Simulation summary

Ba<sub>6</sub>PtGeP [C2] | r²SCAN (remark: the magnetic order is undecided) | largest atomic magnetic moment 0.04 Bohr magnetons | magnetization 0.02 T | magnitude of the spin polarisation of the Fermi-level density of states 8 %
Hf<sub>2</sub>TiO<sub>6</sub> [Pbcn] | the Bethe-Salpeter equation (on r2SCAN's bands) | BSE-calculated electron–hole binding energy of the lowest-lying spin-singlet exciton 1.054 eV | E(first bright exciton) − E(S<sub>1</sub>) 187 meV | offset above S<sub>1</sub> of the lowest singlet exciton that is not optically dark 128 meV | total oscillator strength density of the lowest-lying bright exciton 0.65 per nm³ | oscillator strength f of the lowest-energy bright exciton, maximized over light polarization 2.0 per nm³ | ΔE<sub>ST</sub> 56.2 meV